formula & space group & case & method & vacuum work function [eV] \\
\hline
orthorhombic intermetallic Hf$_5$Rh$_2$In$_4$(130) surface & Pbam, orthorhombic & - & r²SCAN & 4.14 \\
orthorhombic lanthanum telluride LaTe$_5$(021) surface & Cmcm, orthorhombic & - & r²SCAN+D4 & 5.35 \\
rhombohedral intermetallic VCo$_2$Ni(02$\bar{2}$1) surface & R$\bar{3}$m, rhombohedral & - & GGA-PBEsol & 4.84 \\
tetragonal trimanganese silicide(100) surface & I4/mmm, tetragonal & - & r²SCAN & 4.63 \\
hexagonal intermetallic KNi$_2$Ga$_9$(10$\bar{1}$1) surface & P6/mmm, hexagonal & spin-restricted & r²SCAN & 3.65 \\
orthorhombic intermetallic Ca$_2$MgPd$_2$(013) surface & Immm, orthorhombic & - & r²SCAN & 3.19 \\
hexagonal Laves phase MgIr$_2$(11$\bar{2}$2) surface & - & - & r²SCAN & 4.57 \\
A15 Nb3Si & Pm-3n & (221) surface & r²SCAN & 3.79 \\